Task: estimate the r²SCAN on HSE06 geometries result for Mn on Ga's site next to S on N's site in wurtzite GaN [P63mc] (charge 0, spin 5/2, about Cs symmetry, nucleus: Ga with 3 N at 1.91 to 1.92 Å and 1 S at 2.23 Å, 3.72 Å from the atom with the most spin, mean of 2 alike) (remark: the isotropic part lacks core polarization; in a test radical the isotropic part was over 25% off the all-electron value).
Answer: ⁶⁹Ga isotropic hyperfine coupling 4.58 MHz and axial hyperfine coupling constant b of ⁶⁹Ga (with A∥ = a + 2b) 0.51 MHz

Q: What does DD-PBE0 on HSE06 geometries give for the Cl_O–Fe_Ga pair in monoclinic Ga2O3 (charge +1, spin 5/2, on the O site with 3 Ga at a mean 1.91 Å and the Ga site with 6 O at a mean 2.00 Å, about C1 symmetry, nucleus: Ga with 4 O at 1.83 to 1.86 Å, 3.38 Å from the atom with the most spin) (remark: the isotropic part lacks core polarization)?
A: The ⁶⁹Ga isotropic hyperfine coupling is 6.21 MHz and the axial hyperfine coupling constant b of ⁶⁹Ga (with A∥ = a + 2b) is 0.83 MHz.